formula  space group  method  result
TeSe$_{2}$O$_{6}$  R3  r2SCAN+rVV10  layer thickness between outermost atomic planes 4.12 angstrom; single-layer strain on separation from the parent crystal -0.5 %; interlayer spacing in the crystal 6.27 angstrom; shortest distance between atoms in adjacent layers 3.34 angstrom
C$_{5}$H$_{5}$N$_{2}$NaO$_{4}$  P-1  r2SCAN+rVV10  layer thickness between outermost atomic planes 10.19 angstrom; interlayer spacing in the crystal 9.47 angstrom; shortest distance between atoms in adjacent layers 1.92 angstrom
Sr$_{6}$PtN  C2/m  r2SCAN+rVV10  layer thickness between outermost atomic planes 3.66 angstrom; interlayer spacing in the crystal 6.32 angstrom; shortest distance between atoms in adjacent layers 4.38 angstrom
ZrTeS  P3m1  r2SCAN+rVV10  layer thickness between outermost atomic planes 3.18 angstrom; single-layer strain on separation from the parent crystal 0.0 %; interlayer spacing in the crystal 6.36 angstrom; shortest distance between atoms in adjacent layers 3.87 angstrom
YInS$_{3}$  Ama2  r2SCAN+rVV10  layer thickness between outermost atomic planes 7.53 angstrom; interlayer spacing in the crystal 10.29 angstrom; shortest distance between atoms in adjacent layers 3.51 angstrom
Ba(PF6)2  P1  r2SCAN+rVV10  layer thickness between outermost atomic planes 7.13 angstrom; interlayer spacing in the crystal 8.82 angstrom; shortest distance between atoms in adjacent layers 2.77 angstrom
Ba$_{2}$RuIrGe$_{2}$  P-4m2  r2SCAN+rVV10  layer thickness between outermost atomic planes 5.26 angstrom; single-layer strain on separation from the parent crystal -0.8 %; interlayer spacing in the crystal 8.26 angstrom; shortest distance between atoms in adjacent layers 4.39 angstrom
LuH$_{2}$Br  R-3m  r2SCAN+rVV10  layer thickness between outermost atomic planes 6.91 angstrom; single-layer strain on separation from the parent crystal 0.0 %; interlayer spacing in the crystal 10.15 angstrom; shortest distance between atoms in adjacent layers 3.86 angstrom
GdH$_{2}$Cl  R-3m  r2SCAN+rVV10  layer thickness between outermost atomic planes 6.83 angstrom; single-layer strain on separation from the parent crystal 0.0 %; interlayer spacing in the crystal 9.78 angstrom; shortest distance between atoms in adjacent layers 3.66 angstrom
Ba$_{8}$RhIr$_{2}$  C2/m  r2SCAN+rVV10  layer thickness between outermost atomic planes 4.51 angstrom; interlayer spacing in the crystal 7.58 angstrom; shortest distance between atoms in adjacent layers 4.58 angstrom
V$_{3}$S$_{2}$  I4/mmm  r2SCAN+rVV10  layer thickness between outermost atomic planes 4.95 angstrom; single-layer strain on separation from the parent crystal -0.2 %; interlayer spacing in the crystal 7.69 angstrom; shortest distance between atoms in adjacent layers 3.53 angstrom
V$_{2}$CTe$_{2}$  R-3m  r2SCAN+rVV10  layer thickness between outermost atomic planes 5.88 angstrom; single-layer strain on separation from the parent crystal 0.0 %; interlayer spacing in the crystal 9.74 angstrom; shortest distance between atoms in adjacent layers 4.29 angstrom
KFe(CO)$_{3}$(CN)$_{3}$  R-3  r2SCAN+rVV10  layer thickness between outermost atomic planes 10.12 angstrom; single-layer strain on separation from the parent crystal 0.0 %; interlayer spacing in the crystal 12.26 angstrom; shortest distance between atoms in adjacent layers 3.12 angstrom
Y$_{3}$ScC$_{2}$  C2/m  r2SCAN+rVV10  layer thickness between outermost atomic planes 3.03 angstrom; interlayer spacing in the crystal 5.99 angstrom; shortest distance between atoms in adjacent layers 3.88 angstrom
C$_{8}$H$_{4}$CaO$_{4}$  P2$_{1}$/c  r2SCAN+rVV10  layer thickness between outermost atomic planes 12.69 angstrom; single-layer strain on separation from the parent crystal 0.0 %; interlayer spacing in the crystal 12.65 angstrom; shortest distance between atoms in adjacent layers 2.45 angstrom
RuOF$_{2}$  Immm  r2SCAN+rVV10  layer thickness between outermost atomic planes 2.55 angstrom; interlayer spacing in the crystal 4.18 angstrom; shortest distance between atoms in adjacent layers 2.91 angstrom